First-principles data

vapor-phase protonolysis of Ta(N(CH₃)₂)5 with H₂O₂, yielding Ta(N(CH₃)₂)4(OOH) + HN(CH₃)₂ by r²SCAN-D4//ωB97X-D3(BJ) (remark: the same calculation in ωB97M-V missed its lab check on activation energies; part of the path wasn't followed, so the barrier may be higher) → activation enthalpy at 298 K relative to the separated reactants on the singlet surface -49.9 kJ/mol
gas-phase reaction Sn(CH₃)₄ + N₂H₄ → Sn(NH₂NH)(CH₃)₃ + CH₄ by PW6B95-D3(BJ)//ωB97X-D3(BJ) (remark: the same calculation in ωB97M-V missed its lab check on activation energies) → activation enthalpy at 298 K relative to the separated reactants on the singlet surface 166.4 kJ/mol
the gas-phase protolysis SiH2I2 + (CH3)2NNH2 → SiHI2NHN(CH3)2 + H2 by CCSD(T)//ωB97X-D3(BJ) (remark: the same calculation in ωB97M-V missed its lab check on activation energies; its basis overbinds saddles with such heavy atoms, so the barrier is probably too low) → activation enthalpy at 298 K relative to the separated reactants on the singlet surface 140.2 kJ/mol
the gas-phase protolysis MoCl5 + PH3 → Mo(PH2)Cl4 + HCl by ωB97M-V//ωB97X-D3(BJ) (remark: this method missed its lab check on activation energies) → ΔH‡(298 K) relative to separated reactants on the doublet surface 55.5 kJ/mol